DFT-r2SCAN gives Ga on Al's site next to a vacancy of O in theta-Al2O3 (C2/m) (in its lowest form at each charge) (remark: not checked against measurements) a relaxation volume in charge state 0 of -0.2 Å³, a strain derivative of the formation energy in charge state 0 under tensile biaxial strain in the (001) plane of 41 meV/% and a strain derivative of the defect formation energy under uniaxial tension along [100], charge state 0 of -37 meV/%. DFT-r2SCAN predicts that a nitrogen–titanium defect pair (N_i–Ti_Si) in 4H-silicon carbide (in its lowest form at each charge) (remark: not checked against measurements) has a relaxation volume in charge state 0 of 15.0 Å³, a strain derivative of the formation energy in charge state 0 under tensile biaxial strain in the (001) plane of -537 meV/%, a strain derivative of the defect formation energy for uniaxial stress along [100] (tensile strain positive), charge state 0, minimum over defect orientations of -272 meV/% and a dE_f/dε for uniaxial stress ∥ [100] (ε > 0 in tension, q = 0, max. over orientations) of -101 meV/%. DD-r²SCAN gives Bi replacing Al in rhombohedral LaAlO₃ (R-3c, No. 167) (minimum-energy configuration at every charge state) (remark: rough, as the host's stress is far from linear; not checked against measurements) a charge-state +2 relaxation volume, Fermi level pinned to the valence band edge of 19.0 Å³, a relaxation volume for q = +2, E_F at the CBM of 16.4 Å³, a strain derivative of the defect formation energy, dE_f/dε, for biaxial tension in the (001) plane, q = +2, E_F at the VBM of -424 meV/% and a first derivative of the defect formation energy with respect to tensile strain, [100] uniaxial stress, q = +2, Fermi level pinned at the top of the valence band of -100 meV/%. DFT-HSE06 predicts that Al on Hf's site next to Y on Hf's site in HfO2 (Pca21) (in its lowest form at each charge) (remark: not checked against measurements) has a charge-state -2 relaxation volume, Fermi level pinned to the valence band edge of 4.8 Å³, a relaxation volume for q = -2, E_F at the CBM of 1.9 Å³, a strain derivative of the defect formation energy, dE_f/dε, for biaxial tension in the (001) plane, q = -2, E_F at the VBM of -48 meV/% and a first derivative of the defect formation energy with respect to tensile strain, [100] uniaxial stress, q = -2, Fermi level pinned at the top of the valence band of 10 meV/%. DD-r²SCAN predicts that a carbon–gold defect pair (C_Si–Au_Si) in diamond cubic silicon (Fd-3m) (in its lowest form at each charge) (remark: the spin is unsure) has a charge-state -1 relaxation volume, Fermi level pinned to the valence band edge of -21.5 Å³, a relaxation volume for q = -1, E_F at the CBM of -18.7 Å³, a strain derivative of the defect formation energy, dE_f/dε, for biaxial tension in the (001) plane, q = -1, E_F at the VBM of 168 meV/%, a rate of change of the formation energy with uniaxial-stress tensile strain along [110], q = -1, Fermi energy at the valence band edge, lowest value over orientations of 37 meV/% and a max. dE_f/dε over orientations (uniaxial stress ∥ [110], tensile ε > 0, q = -1, E_F = E_VBM) of 120 meV/%. DFT-r2SCAN gives chromium on the gallium site (Cr_Ga) in zinc-blende gallium(III) arsenide (in its lowest form at each charge) a relaxation volume in charge state 0 of 0.6 Å³, a (dE_f/dε_∥)_min over orientations, (001) biaxial strain, tension positive, q = 0 of -37 meV/%, a maximum dE_f/dε over defect orientations for biaxial tensile strain in the (001) plane, charge state 0 of 14 meV/%, a strain derivative of the defect formation energy for uniaxial stress along [110] (tensile strain positive), charge state 0, minimum over defect orientations of -52 meV/% and a dE_f/dε for uniaxial stress ∥ [110] (ε > 0 in tension, q = 0, max. over orientations) of 15 meV/%. DD-r²SCAN predicts that a vacancy–magnesium defect pair (Vac_O–Mg_Hf) in HZO (Pc) (an ordered alloy, in its lowest form at each charge) (remark: not checked against measurements) has a charge-state -2 relaxation volume, Fermi level pinned to the valence band edge of -0.8 Å³, a relaxation volume for q = -2, E_F at the CBM of -5.1 Å³, a strain derivative of the defect formation energy, dE_f/dε, for biaxial tension in the (001) plane, q = -2, E_F at the VBM of 11 meV/% and a first derivative of the defect formation energy with respect to tensile strain, [100] uniaxial stress, q = -2, Fermi level pinned at the top of the valence band of 47 meV/%. DFT-r2SCAN predicts that a magnesium–germanium defect pair (Mg_Zr–Ge_Zr) in monoclinic zirconium dioxide (in its lowest form at each charge) (remark: the pair may not be bound; not checked against measurements) has a charge-state -4 relaxation volume, Fermi level pinned to the valence band edge of 15.8 Å³, a relaxation volume for q = -4, E_F at the CBM of 15.3 Å³, a strain derivative of the defect formation energy, dE_f/dε, for biaxial tension in the (001) plane, q = -4, E_F at the VBM of -232 meV/% and a first derivative of the defect formation energy with respect to tensile strain, [100] uniaxial stress, q = -4, Fermi level pinned at the top of the valence band of -239 meV/%. DD-r²SCAN gives a fluorine–aluminum defect pair (F_O–Al_Sc) in cubic scandia (Ia-3) (in its lowest form at each charge) (remark: not checked against measurements) a charge-state -1 relaxation volume, Fermi level pinned to the valence band edge of -3.0 Å³, a relaxation volume for q = -1, E_F at the CBM of -4.3 Å³, a biaxial strain coefficient of the defect formation energy ((001) plane, tensile positive), lowest value over all orientations, charge state -1, Fermi energy at the valence-band edge of 20 meV/%, a maximum dE_f/dε over defect orientations for biaxial tensile strain in the (001) plane, q = -1, E_F at the VBM of 56 meV/%, a rate of change of the formation energy with uniaxial-stress tensile strain along [110], q = -1, Fermi energy at the valence band edge, lowest value over orientations of -11 meV/% and a max. dE_f/dε over orientations (uniaxial stress ∥ [110], tensile ε > 0, q = -1, E_F = E_VBM) of 49 meV/%. DFT-r2SCAN gives a hydrogen–beryllium defect pair (H_i–Be_B) in cubic boron arsenide (in its lowest form at each charge) (remark: the pair may not be bound; not checked against measurements) a charge-state -2 relaxation volume, Fermi level pinned to the valence band edge of 12.1 Å³, a relaxation volume for q = -2, E_F at the CBM of 14.3 Å³, a biaxial strain coefficient of the defect formation energy ((001) plane, tensile positive), lowest value over all orientations, charge state -2, Fermi energy at the valence-band edge of -166 meV/%, a maximum dE_f/dε over defect orientations for biaxial tensile strain in the (001) plane, q = -2, E_F at the VBM of -157 meV/%, a rate of change of the formation energy with uniaxial-stress tensile strain along [110], q = -2, Fermi energy at the valence band edge, lowest value over orientations of -110 meV/% and a max. dE_f/dε over orientations (uniaxial stress ∥ [110], tensile ε > 0, q = -2, E_F = E_VBM) of -54 meV/%. DFT-HSE06 predicts that Ca on Y's site next to Ca on Y's site in cubic Y2O3 (Ia-3) (in its lowest form at each charge) (remark: the pair may not be bound; not checked against measurements) has a charge-state -2 relaxation volume, Fermi level pinned to the valence band edge of 7.4 Å³, a relaxation volume for q = -2, E_F at the CBM of -1.9 Å³, a biaxial strain coefficient of the defect formation energy ((001) plane, tensile positive), lowest value over all orientations, charge state -2, Fermi energy at the valence-band edge of -74 meV/%, a maximum dE_f/dε over defect orientations for biaxial tensile strain in the (001) plane, q = -2, E_F at the VBM of -68 meV/%, a rate of change of the formation energy with uniaxial-stress tensile strain along [110], q = -2, Fermi energy at the valence band edge, lowest value over orientations of -34 meV/% and a max. dE_f/dε over orientations (uniaxial stress ∥ [110], tensile ε > 0, q = -2, E_F = E_VBM) of -23 meV/%. DFT-r2SCAN predicts that a lithium–lithium defect pair (Li_Al–Li_Al) in wurtzite aluminum nitride (in its lowest form at each charge) (remark: the pair may not be bound; not checked against measurements) has a charge-state -2 relaxation volume, Fermi level pinned to the valence band edge of 7.2 Å³, a relaxation volume for q = -2, E_F at the CBM of -6.3 Å³, a strain derivative of the defect formation energy, dE_f/dε, for biaxial tension in the (001) plane, q = -2, E_F at the VBM of -400 meV/%, a rate of change of the formation energy with uniaxial-stress tensile strain along [100], q = -2, Fermi energy at the valence band edge, lowest value over orientations of -166 meV/% and a max. dE_f/dε over orientations (uniaxial stress ∥ [100], tensile ε > 0, q = -2, E_F = E_VBM) of -132 meV/%. DD-r²SCAN predicts that a lithium–boron defect pair (Li_Mg–B_Mg) in rock-salt magnesia (in its lowest form at each charge) (remark: not checked against measurements) has a relaxation volume in charge state 0 of 0.3 Å³, a (dE_f/dε_∥)_min over orientations, (001) biaxial strain, tension positive, q = 0 of -17 meV/%, a maximum dE_f/dε over defect orientations for biaxial tensile strain in the (001) plane, charge state 0 of 20 meV/%, a strain derivative of the defect formation energy for uniaxial stress along [110] (tensile strain positive), charge state 0, minimum over defect orientations of -33 meV/% and a dE_f/dε for uniaxial stress ∥ [110] (ε > 0 in tension, q = 0, max. over orientations) of 41 meV/%. DFT-HSE06 predicts that a vacancy–tin defect pair (Vac_P–Sn_In) in zinc-blende indium(III) phosphide (in its lowest form at each charge) has a charge-state +2 relaxation volume, Fermi level pinned to the valence band edge of 7.6 Å³, a relaxation volume for q = +2, E_F at the CBM of 36.0 Å³, a strain derivative of the defect formation energy, dE_f/dε, for biaxial tension in the (001) plane, q = +2, E_F at the VBM of -31 meV/%, a rate of change of the formation energy with uniaxial-stress tensile strain along [110], q = +2, Fermi energy at the valence band edge, lowest value over orientations of -16 meV/% and a max. dE_f/dε over orientations (uniaxial stress ∥ [110], tensile ε > 0, q = +2, E_F = E_VBM) of -14 meV/%. DFT-r2SCAN predicts that a sodium–nitrogen defect pair (Na_Zn–N_O) in wurtzite zinc(II) oxide (P6_3mc) (in its lowest form at each charge) (remark: not checked against measurements) has a charge-state -1 relaxation volume, Fermi level pinned to the valence band edge of 5.7 Å³, a relaxation volume for q = -1, E_F at the CBM of 4.0 Å³, a strain derivative of the defect formation energy, dE_f/dε, for biaxial tension in the (001) plane, q = -1, E_F at the VBM of -82 meV/% and a first derivative of the defect formation energy with respect to tensile strain, [100] uniaxial stress, q = -1, Fermi level pinned at the top of the valence band of -22 meV/%.